Simulation summary

1. HfTaSi (space group I4/mmm), (001) surface: r2SCAN meta-GGA work function 3.23 eV
2. TaW (space group Fd-3m, #227): r2SCAN meta-GGA shear modulus 75 GPa, Young's modulus 205 GPa
3. lead(II) oxide (001) (space group P4/n, #85): r2SCAN+rVV10 semilocal ionisation energy 4.28 eV, semilocal electron affinity 2.63 eV
4. Cu3In (space group P63/mmc, #194): r2SCAN meta-GGA density 9.16 g/cm³, energy above competing phases 21 meV/atom, cohesive energy 3.53 eV/atom, states at Fermi level 0.32 per eV per atom
5. Cs2C13As3 (space group P-3): r2SCAN+rVV10 density 2.71 g/cm³, energy above competing phases 65 meV/atom, cohesive energy 6.26 eV/atom, states at Fermi level 0.28 per eV per atom
6. Cd3SnTe5 (space group P1): r2SCAN+rVV10 bulk modulus 29 GPa
7. Ru3PtAl4 (112) (space group Pmmm, #47): r2SCAN meta-GGA work function 4.80 eV
8. Pt2Cd5 (space group Ibam): r2SCAN meta-GGA net moment 0.00 μB per atom
9. RbInW2O8 (space group P2/c, #13): r2SCAN+rVV10 shear modulus 35 GPa, Young's modulus 93 GPa
10. NiTeSe (space group P3m1, #156): r2SCAN+rVV10 volume 20.1 Å³ per atom
11. Sr3Sc2Si3O12 (space group Ia-3d, #230): r2SCAN meta-GGA energy of formation -3.42 eV per atom
12. Ru3OsGeSi3 (space group P21, #4): r2SCAN meta-GGA bulk modulus 215 GPa
13. Hf3VC3N (space group I4132, #214): r2SCAN meta-GGA energy of formation -1.15 eV per atom
14. CsTi2TaS6 (space group P63/mcm, #193): r2SCAN meta-GGA shear modulus 18 GPa, Young's modulus 45 GPa
15. PbAlVO5 (space group P31, #144): r2SCAN+rVV10 mean surface energy of the equilibrium shape 0.63 J/m², flatness of the equilibrium shape 1
16. Zr3Al (110) (space group Pm-3n, #223): r2SCAN meta-GGA work function 3.67 eV